{"compound": "PdAgSn2", "system": "(11-20) film, thickness ≈ 10 Å", "method": "HSEsol", "work function [eV]": 4.6}
{"compound": "CaMg2Cu2", "space_group": "P-1", "method": "PBEsol", "density of states within about 0.4 eV of the Fermi level [states/eV per atom]": 0.479, "shear modulus (Hill average) [GPa]": 21.72, "Young's modulus (Hill average) [GPa]": 56.48, "Poisson's ratio (Hill average)": 0.300, "longitudinal speed of sound in a polycrystal [km/s]": 4.702, "transverse speed of sound in a polycrystal [km/s]": 2.513}
{"compound": "PdRhNi2AsP", "space_group": "P4mm, No. 99", "method": "PET-OMat-S (machine-learned potential)", "volume [Å³ per atom]": 13}
{"compound": "zinc-blende indium phosphide", "space_group": "F-43m, No. 216", "method": "HSE06", "computed widest gap near the Fermi level [eV]": 1.361, "computed gap between filled and empty levels [eV]": 1.361, "measured": "band gap 1.34 eV (298 K)"}